Calculated properties

compound, space group, functional, remark, energy of mixing from Ag2CdGeTe4 and Ag2CdGeSe4 in the I-42m structure [meV/atom]
Ag2CdGeTe3Se, Cm, r2SCAN+SOC, doubtful: it includes the strain energy of another functional's geometry, 6.411